Within r2SCAN+rVV10, the reaction O-H* + Ru(tmm)(CO)3 → O-Ru(CO)3(tmm·H)* (Ru(tmm)(CO)3 = tricarbonyl(trimethylenemethane)ruthenium) on hydroxylated monoclinic HfO2(-111), with 2.3 terminal OH and 2.3 bridging OH per nm² (1.31 nm² cell) (remark: includes a surface proton's move; the reference surface relaxed to a lower form; the surface rearranged as it relaxed) is found to have a r(H–C) for the bond formed, product structure of 1.09 Å and a r(Ru–O) for the bond formed, product structure of 2.10 Å.
The reaction O-H* + Mo(PhEt)2 → O-Mo(PhEt)(PhEt·H)* (Mo(PhEt)2 = bis(ethylbenzene)molybdenum) on α-cristobalite SiO2(101) with 4.9 single silanols per nm² (1.63 nm² cell) was studied in r2SCAN+rVV10, where its r(H–C) for the bond formed, product structure equals 1.09 Å and its r(Mo–O) for the bond formed, product structure equals 2.15 Å.
Within r2SCAN+rVV10, the reaction N-H* + CCTBA → N-Co2(CO)6(C6H10·H)* (with further changes of bonds; CCTBA = dicobalt hexacarbonyl tert-butylacetylene) on amorphous Si3N4 with surface densities of 4.3 NH2 and 4.3 NH per nm² (in-plane cell area 1.16 nm²) (remark: its edge-sharing tetrahedra may be unusually reactive; one patch of a glass that a learned potential made; other bonds change too; the slab has a lower form) is found to have a r(H–C) for the bond formed, product structure of 1.09 Å and a r(Co–N) for the bond formed, product structure of 2.29 Å.
Within r2SCAN+rVV10, the reaction N-H* + Ru(tmm)(CO)3 → N-Ru(CO)3(tmm·H)* (Ru(tmm)(CO)3 = tricarbonyl(trimethylenemethane)ruthenium) on NH2/H-terminated Si(100)-(2×1) (one of each per dimer, all NH2 on the same side of the dimer row) (in-plane cell area 1.18 nm²) is found to have a r(H–C) for the bond formed, product structure of 1.09 Å and a r(Ru–N) for the bond formed, product structure of 2.12 Å.
Within r2SCAN+rVV10, the reaction O-H* + Ru(PhEt)(Et-chd) → O-Ru(PhEt)(Et-chd·H)* (Ru(PhEt)(Et-chd) = (1-ethyl-1,4-cyclohexadiene)(ethylbenzene)ruthenium) on a-InGaZnO4 with a surface OH coverage of 6.9 per nm² (in-plane cell area 1.16 nm²) (remark: one patch of a glass that a learned potential made; the slab has a lower form) is found to have a r(H–C) for the bond formed, product structure of 1.09 Å and a r(Ru–O) for the bond formed, product structure of 2.12 Å.
Within r2SCAN+rVV10, the reaction Mo(cht)(CO)2* + H2 → MoH(CO)2(cht·H)* on Cu2O(100) with 5.6 bridging OH per nm² (a model of copper's native oxide), carrying the product of Mo(cht)(CO)3 → Mo(cht)(CO)2* + CO (in-plane cell area 1.43 nm²) (remark: the reference surface relaxed to a lower form) is found to have a r(H–C) for the bond formed, product structure of 1.17 Å and a r(Mo–H) for the bond formed, product structure of 1.85 Å.